Computed values

r²SCAN+rVV10 run on K4CaBr6 in R-3c, (21-31) surface finished: surface energy = 0.28 J m⁻²
HSE06 run on BiAsTeSe2 in R3m finished: calculated direct band gap = 0.69 eV, calculated energy gap including spin-orbit interaction = 0.24 eV
r²SCAN+rVV10 run on (02-1) Cd3Bi4Sb2 surface in P-1 finished: work function = 4.08 eV
r²SCAN run on Co3Si2 in P-3m1, (10-12) surface, no spin finished: work function = 4.88 eV
r²SCAN, against HSE06's band edges run on CdBe2Se3 in Fdd2, F(i) center finished: depth of the donor charge transition level from the CBM = 2.58 eV, acceptor ionisation energy (E_A − E_V) = 0.84 eV, depth of the defect's deepest level from the nearer band edge = 0.84 eV
r²SCAN run on (201) Hf2Be2In surface in P4/mbm finished: surface energy = 2.04 J m⁻²
r²SCAN run on (100) BeGa2S4 surface in I-4 finished: surface energy = 0.62 J m⁻²
r²SCAN run on Nb2Co in I4/mcm finished: bulk modulus B_0 = 210 GPa
TASK run on potassium tetratitanate (K2Ti4O9) in C2/m finished: calculated difference between the minimum direct gap and the fundamental gap with the TASK functional = 0.07 eV
r²SCAN+rVV10 run on PrSbO4 in P21/c finished: average volume per atom = 13.4 Å^3/atom
the study of a defect (r²SCAN+rVV10, along one configuration coordinate) run on Sc2GeSe4 in Fd-3m, P on Se's site finished: defect emission linewidth (FWHM) at T = 300 K = 0.21 eV, Huang-Rhys factor of the defect = 5.8
r²SCAN run on ScCuGe in Pnma finished: formation energy per atom = -0.69 eV atom⁻¹
the study of a defect (r²SCAN+rVV10, against HSE06's band edges) run on 3R-molybdenum diselenide, Zr(Mo) center finished: defect formation energy at mid-gap under the most favorable growth conditions = 1.07 eV, defect formation energy at mid-gap on the lowest-energy site under the most favorable growth conditions = 1.07 eV
r²SCAN0 run on Mg7Sc16VO32 in P-43m (remark: the magnetic order is undecided) finished: maximum local moment m_max = 2.24 μB, magnetization = 0.05 T
r²SCAN run on Na2Nb4O11 in Cc finished: formation energy per atom = -2.81 eV atom⁻¹
GGA-PBEsol run on Hf4Sn2CN in P-3m1 finished: average volume per atom = 16.6 Å^3/atom
r²SCAN run on ordered Mg0.25Hg0.75S in I-42m finished: total magnetic moment per atom = 0.00 μB/atom
r²SCAN run on BaAu2Bi2 in P21/m finished: average volume per atom = 28.9 Å^3/atom
r²SCAN+U+rVV10 run on PtVO4 in I41md finished: calculated E_g = 0.87 eV
a hydrogen-like model (on r²SCAN's band mass) run on spinel zinc gallate, Ge(Ga) center (remark: a hydrogen-like estimate) finished: depth of the donor charge transition level from the CBM = 0.03 eV, depth of the defect's deepest level from the nearer band edge = 0.03 eV
r²SCAN+rVV10 run on ordered GeTe0.2Se0.8 in R3m finished: bulk modulus B_0 = 39 GPa
r²SCAN run on strontium aluminate (SrAl2O4) in P6322 finished: formation energy per atom = -3.28 eV atom⁻¹; vs experiment: SrAl2O4 (SOL-A): formation enthalpy = -559.4 kcal/mol (298 K)
r²SCAN run on Sc2In3 in P4/m (remark: the magnetic order is undecided) finished: maximum local moment m_max = 0.11 μB, magnetization = 0.03 T, magnitude of the spin polarization at the Fermi level = 14 %, energy by which FM order is favored over the best competing order = 1 meV per magnetic atom
r²SCAN run on BaRhF5 in C2/c finished: total magnetic moment per atom = 0.00 μB/atom